Computed values

According to r2SCAN meta-GGA, orthorhombic Ga₃Zr₂ (Fdd2, orthorhombic) has a formation energy of -0.7 eV/atom.
According to r2SCAN+rVV10 with HSE06 band edges, orthorhombic Bi₂TeO₅(100) with a cubic calcium(110) overlayer, coincidence cell 2 (remark: this method failed a lab check: a barrier's change between two metals on one substrate) has an electron barrier of 0.130 eV and a hole barrier of 2.96 eV.
According to r2SCAN+rVV10, Fd-3m LaMg2(111) on Pnma LaFeO3(110) has a shortest distance across of 1.96 Å and an interface dipole of -0.0781 eV.
According to r2SCAN+rVV10, hexagonal silicon nitride (101̄0) with a L21 Co₂FeAl(110) overlayer has a shortest distance across of 2.01 Å and an interface dipole of -0.624 eV.
At the r2SCAN+rVV10 with HSE06 band edges level, tetragonal bismuth oxyselenide (103) with a hexagonal titanium(0001) overlayer (remark: this method failed a lab check: a barrier's change between two metals on one substrate) shows an electron barrier of -0.322 eV and a hole barrier of 1.27 eV.
According to r2SCAN+rVV10 with HSE06 band edges, InOBr on GeS has an electron barrier from the lower sheet into the upper of -1.20 eV.
At the r2SCAN meta-GGA level, CdZnGe2P4 (I-4) shows a density of 4.38 g/cm³, an energy above competing phases of 12 meV/atom and a cohesive energy of 3.20 eV/atom.
At the r2SCAN+rVV10 with HSE06 band edges level, cubic sodium sulfide (111) with a fcc aluminum(111) overlayer (remark: this method failed a lab check: a barrier's change between two metals on one substrate) shows an electron barrier of 0.761 eV and a hole barrier of 2.83 eV.